Calculated properties

monoclinic In₈Se₇S (Pm) / PBE+D3(BJ) / bulk modulus: 27 GPa